Simulation summary

Compound & Case & Method & Remark & Result \\
\hline
Sc-substituted wurtzite AlN (41.7% cation-site substitution) & film orientation (0001), -1% biaxial strain, single quasi-random Al$_{28}$Sc$_{20}$N$_{48}$ supercell, mono-domain & r2SCAN+rVV10 & not checked against measurements; functionals disagree widely & piezoelectric coefficient e$_{33}$ 2.42 C m⁻² \\
bare W(110) & reaction MoCl5 → MoCl4* + Cl* at a full inhibitor layer of diethyl sulfide (bound by Et2S → C2H5S* + C2H5*; 2.7 per nm²), less one molecule per cell,, 1.48 nm² cell, gas at 10 Pa & transition-state theory on optB88-vdW//r2SCAN+rVV10 & not checked against measurements; no saddle was found; the inhibitors move aside, over an unknown barrier; the products lie above the transition state; with estimated vibrations & log₁₀ of the forward reaction rate per surface site (s⁻¹) at 400 °C, back reaction ignored 4.1 \\